With r²SCAN, we obtain for silicon in place of carbon close to where SiO2 meets the polar surfaces of the 4H polytype of SiC (Si-coordinated site (CN = 4) in 4H-SiC, d = 6.4 Å from interface 1, (0001) Si face in contact with SiO2) (remark: one site in one model; the same calculation in HSE06 missed its lab check) a position of the +1/0 charge transition level relative to the valence-band maximum of 4H-SiC of 0.09 eV.